DFT results

We ran DFT-PBEsol on PbSc$_2$RuO$_6$ [R3, No. 146] and found that its lowest optical phonon at the zone centre (negative if imaginary) is 70.70 cm⁻¹.
When Sn2HfSiO6 [R3] is calculated with rVV10, the lowest optical phonon at the zone centre (negative if imaginary) is 109.2 cm⁻¹.
We ran PET-OMat-S (machine-learned potential) on A15 Nb$_3$Au (+3% (111) biaxial strain, out-of-plane dimension fixed) and found that its lowest optical phonon at the zone centre (negative if imaginary) is 54.76 cm⁻¹.
When CoNi$_3$Pt$_2$ [P3m1, No. 156] is calculated with EAM (force field), the lowest optical phonon at the zone centre (negative if imaginary) is 51.10 cm⁻¹.
When ordered Ba$_{0.5}$Sr$_{0.5}$SnN$_2$ [I-4, No. 82] (ε_[110] = +1%, uniaxial) is calculated with DFT-r2SCAN, the lowest optical phonon at the zone centre (negative if imaginary) is 104.9 cm⁻¹, the mean electronic relative permittivity is 6.073 and the long-wavelength refractive index (mean over directions) is 2.464.
When Ti$_4$WCo$_3$ [P4/mmm, No. 123] is calculated with DFT-r2SCAN, the lowest optical phonon at the zone centre (negative if imaginary) is 70.86 cm⁻¹.
When Hf$_3$STe$_3$Se$_2$ [P1, No. 1] is calculated with r2SCAN+D3(BJ), the lowest optical phonon at the zone centre (negative if imaginary) is 57.81 cm⁻¹.
When TiNi$_2$ [Fd-3m, No. 227] is calculated with HSEsol, the lowest optical phonon at the zone centre (negative if imaginary) is -84.19 cm⁻¹.
We ran DFT-PBEsol on TiCo$_2$Pt [P4/mmm, No. 123] (-2.25% (001) biaxial strain, out-of-plane dimension fixed) (remark: doubtful: the cells may be in different spin or electronic states, so their differences needn't come from the stated change) and found that its lowest optical phonon at the zone centre (negative if imaginary) is 169.6 cm⁻¹.
We ran PET-OMat-S (machine-learned potential) on V$_4$PtZn [P4/mmm, No. 123] and found that its lowest optical phonon at the zone centre (negative if imaginary) is 30.04 cm⁻¹.
We ran PET-MAD-S 1.6 (machine-learned potential) on KLaPbF$_6$ [P3, No. 143] and found that its lowest optical phonon at the zone centre (negative if imaginary) is 19.47 cm⁻¹.
We ran r2SCAN+D4 on Rb$_2$Ca$_2$SbBi [P4mm, No. 99] (+3% [100] uniaxial strain, lateral dimensions fixed) and found that its lowest optical phonon at the zone centre (negative if imaginary) is 40.35 cm⁻¹, its mean electronic relative permittivity is 5.766 and its long-wavelength refractive index (mean over directions) is 2.401.
We ran DFT-PBEsol on Nb$_2$CSb [P6$_3$/mmc, No. 194] (lattice parameters set to Hf$_2$CSb values) and found that its lowest optical phonon at the zone centre (negative if imaginary) is 47.58 cm⁻¹.
We ran DFT-r2SCAN on BiCuHfS$_4$ [Imma, No. 74] and found that its lowest optical phonon at the zone centre (negative if imaginary) is 40.39 cm⁻¹, its mean lattice thermal conductivity at 300 K is 2.107 W/(m K) and its mean lattice thermal conductivity at 300 K with a single isotope of each element is 2.110 W/(m K).
We ran DFT-HSE06 on Mg$_3$Sc$_3$Cu$_2$ [P-62m, No. 189] and found that its lowest optical phonon at the zone centre (negative if imaginary) is 47.48 cm⁻¹.
When TiW$_3$S$_5$Te$_3$ [P3m1, No. 156] is calculated with HSE06+D3(BJ), the lowest optical phonon at the zone centre (negative if imaginary) is 21.18 cm⁻¹.